Simulation summary

| Formula | Symmetry | Case | Method | Remark | Result |
|---|---|---|---|---|---|
| an N vacancy near the interface of Si3N4 on GaN(1-100) | - | 4.1 Å into the amorphous Si3N4 from interface 2, at a site bonded to 3 Si | HISS | one site in one model; the same calculation in HSE06 missed its lab check | effective correlation energy U (charge 0) 0.04 eV |
| a-GaZnO (Ga:Zn = 1:5) | - | O atom (bonded to 4 Zn; 3.75 Å from the defect) at an O vacancy (charge 0; the missing O was bonded to 1 Ga and 2 Zn; nearest metals Zn at 1.6 Å, Zn at 1.6 Å, Ga at 2.4 Å, Zn at 2.7 Å and Zn at 2.8 Å) | r²SCAN | not checked against measurements; a learned potential made the glass; with the core hole its sign may differ | initial-state O 1s binding-energy shift (relative to its element's mean in the defect-free film) -0.32 eV; initial-state O 1s binding-energy shift (relative to the same atom without the defect) -0.03 eV |
| amorphous HfO2 with 6.7 OH groups/nm² | - | Al atom (in C4H10AlO; bonded to O and C, and to 2 O of the surface) of the adsorbed product of the step O-H* + AlMe2(OiPr) → O-AlMe(OiPr)* + CH4, adsorbed at an areal density of 0.84/nm² | HSE06 ΔSCF on r2SCAN+rVV10 geometries | its lab check passed, but had no case like this; one small patch, and a learned potential made the glass; its calibration, in a metal, may not carry over; the product may have lower forms | core-level Al 2p3/2 binding energy (from the vacuum level of the adsorbate-free surface, calibrated to one measured line) 77.93 eV |
| single F atom inserted into amorphous Ta2N | - | energetically preferred site at half saturation, equilibrated with an ideal F2 gas reservoir, averaged over cells | PBEsol on rescaled r2SCAN geometries | not checked against measurements; a cell of the glass isn't fully settled; a most stable site has a host atom moved to another place, and a lower one may have been missed; a site's energy may be too low, if the glass itself settled; a learned potential made the glass | log10 of the gas pressure in bar (25 °C) -113.5; log10 of the gas pressure in bar (100 °C) -89.0; log10 of the gas pressure in bar (400 °C) -45.6 |
| NH3(ad) → NH2(ad) + H(ad) on EtCp/Rh(111) (EtCp precoverage 1.9 × 10¹⁴ cm⁻²) | - | slab area 1.57 × 10⁻¹⁴ cm² per cell | RPBE//rev-vdW-DF2 | - | activation barrier from the adsorbed reactant 1.23 eV; reverse activation barrier from the separately adsorbed products 1.13 eV; energy of the transition state relative to the gas-phase reactant 1.19 eV |
| H3O⁺-promoted hydrolysis of the Ge–O bond of the SiGe oxide model cluster Ge(OH)3-OSiH3 in water | - | with 2 extra explicit water molecules and 1 M etchant, via an associative route other than the lowest route identified | r2SCAN-D4/SMD//B3LYP-D4 | this method missed its lab check; probably too high, as the hydronium must stay beside the bond | Gibbs energy barrier at 25 °C (largest rise from the reactants or any minimum reached first) 57.1 kJ/mol |
| hafnium diboride | P6/mmm | V_B–C complex, C in 3-fold B coordination | r²SCAN | rough, from a coarse k-mesh | relaxation volume -2.3 Å³ |
| atomic O adsorbed on Mo(110) precovered with 1.7 acac per nm² | - | 1.75 nm² cell, acac: acetylacetonate | rev-vdW-DF2 | this method missed its lab check on clean surfaces; the search may have missed a lower arrangement of the layer | formation energy (against H2O(g) and H2(g)) -1.89 eV |